compound & symmetry & case & theory & remark & result \\
\hline
Bi₂STeI₂ & - & isolated sheet & HSE06 hybrid DFT & doubtful & valence band maximum below the vacuum level 6.66 eV \\
Al₂Zn₃Te₆ & R3 & V_{Te}⁰ (site 3 of 4), 33-atom simulation cell, with respect to the elemental phases & DFT-LDA & doubtful: it includes the strain energy of another functional's geometry & formation energy E_f 3.03 eV \\
ZnTeMoO₆ & P2₁2₁2 & vanadium atom occupying a Mo lattice site, sublattice concentration 1/4 & r2SCAN+D3(BJ) & - & unit-cell edge length a 5.002 angstrom; lattice constant b 5.193 angstrom; unit cell dimension c 8.813 angstrom; average of the 4 shortest interatomic distances from the doping site 1.748 angstrom; relative variation of the volume per atom -1.598 % \\
Ga₆TeSe₅ & P3m1 & V_{Ga}⁰ (site 5 of 6), 36-atom simulation cell, with respect to the elemental phases & MACE-MPA-0+D3(BJ) (machine-learned potential) & - & formation energy E_f 2.16 eV \\
Mn₆Ta₅Hf & Cmmm & (010) surface, film 6.5 angstroms in thickness & PBEsol+DMFT & - & maximum long-time d-shell magnetic moment in the paramagnetic phase 1.015 μ_B; largest instantaneous d-electron local moment 2.213 μ_B; quasiparticle mass renormalisation 1.808 \\
PtRh₂LaB & P4/mmm & Nᵢ⁰, 30-atom simulation cell, with respect to the elemental phases & r2SCAN+SOC & doubtful: it includes the strain energy of another functional's geometry & formation energy E_f 1.14 eV \\
Be₂LiNaP₂ & P3̄m1 & Al_{Be}, sublattice concentration 1/8 & r2SCAN+rVV10 & - & substitutional energy 1.11 eV \\
AgAl5 & P4/mmm & Ga substituting for Al (site 1 of 3), 1 in 20 & r2SCAN meta-GGA & - & substitutional energy 0.19 eV \\